Calculated properties

r2SCAN-D4//ωB97X-D3(BJ) run on gas-phase dipolar dissociation e⁻ + Ge(NH2) → Ge⁺ + NH2⁻ + e⁻ (remark: not checked against measurements) finished: thermochemical reaction threshold ΔE(0 K) = 11.03 eV
PBEsol run on OH-terminated α-Al2O3(0001) with 15.3 bridging OH nm⁻², band of the Si-O stretch of O bonded to two Al and Si (mixed with the skeletal bend at Si bonded to three C and O; one mode per cell) at the reacting site after the step O-H* + SiMe3Cl → O-SiMe3* + HCl, 1.4 nm² supercell (remark: not checked against measurements; the product may have lower forms; rough, from few k-points) finished: in-plane infrared intensity I_x + I_y per cell = 67 km/mol
HSE06 run on chromium-doped wurtzite AlN (25% of cation sites), single-domain, fully relaxed Al36Cr12N48 supercell, one special quasi-random structure (remark: the same calculation in r2SCAN+rVV10 missed its lab check) finished: d33,f piezo coefficient of a clamped thin film (c-axis direction) = 9.45 pm/V
rev-vdW-DF2 run on Ti(NH2)Cl4* → Ti(NH)Cl4* + H* on N/Ti-terminated TiN(100) (remark: this method missed its lab check) finished: E_a from the adsorbed reactant = 1.31 eV